Calculated properties

[r²SCAN] As2Ca2GaIn in P4mm, under 3 GPa: N(E) within ~0.2 eV of E_F = 0.268 states/eV per atom
[OFR2] CoPdNi2N in P4/mmm: N(E) within ~0.2 eV of E_F = 1.032 states/eV per atom, spin polarization around the Fermi energy = -60.74 %, largest on-site spin moment = 1.646 Bohr magnetons
[r²SCAN] B2GaN4Sc in Cmmm: N(E) within ~0.2 eV of E_F = 0.159 states/eV per atom
[r²SCAN+rVV10] Fe2MnNZn in P4/mmm: N(E) within ~0.2 eV of E_F = 0.469 states/eV per atom, spin polarization around the Fermi energy = -66.07 %, largest on-site spin moment = 3.198 Bohr magnetons
[HSE] AlGeN2Ti4 in P-6m2: N(E) within ~0.2 eV of E_F = 0.348 states/eV per atom
[r²SCAN] L12 Ni3Ti in Pm-3m: N(E) within ~0.2 eV of E_F = 0.362 states/eV per atom, average Fermi velocity = 2.237 10⁵ m/s, Drude plasma energy ħω_p averaged over directions = 2.546 eV, bulk resistivity × MFP, directional mean = 38.21 10⁻¹⁶ Ω m²
[r²SCAN] BaMgIn3 in I-4m2: N(E) within ~0.2 eV of E_F = 0.310 states/eV per atom
[GGA-PBEsol] Cu5Ni in P2/m: N(E) within ~0.2 eV of E_F = 0.437 states/eV per atom
[LDA] CoFe2Pt3 in P2/m: N(E) within ~0.2 eV of E_F = 0.936 states/eV per atom, spin polarization around the Fermi energy = -46.29 %, largest on-site spin moment = 2.784 Bohr magnetons
[HSE] Co4NbSc in F-43m, +2% biaxial strain in (110), no Poisson relaxation: N(E) within ~0.2 eV of E_F = 0.644 states/eV per atom, strain energy per atom = 13.86 meV/atom, half-trace of the in-plane stress tensor (compression negative) = 8.520 GPa
[MS1] AsIn4N2P in P3m1: N(E) within ~0.2 eV of E_F = 0.092 states/eV per atom
[optB88-vdW] TaMoCo4 in F-43m: N(E) within ~0.2 eV of E_F = 1.786 states/eV per atom
[GGA-PBEsol] GaIn2Zr in I4/mmm: N(E) within ~0.2 eV of E_F = 0.299 states/eV per atom, average Fermi velocity = 7.256 10⁵ m/s, G_H = 63.56 GPa, Young's modulus E in the Hill approximation = 156.1 GPa, C11 = 162.2 GPa, C12 = 90.17 GPa
[GGA-PBEsol] BaPt2Zn2 in I4/mmm: N(E) within ~0.2 eV of E_F = 0.389 states/eV per atom, G_H = 26.20 GPa, Young's modulus E in the Hill approximation = 71.92 GPa, C11 = 123.2 GPa, C12 = 62.61 GPa, C13 = 88.85 GPa
[optB88-vdW] Ba3GaO in Pm-3m, at the lattice parameters of Ca3GaO: N(E) within ~0.2 eV of E_F = 0.758 states/eV per atom
[r²SCAN] C4NbTaTi2 in P2/m: N(E) within ~0.2 eV of E_F = 0.293 states/eV per atom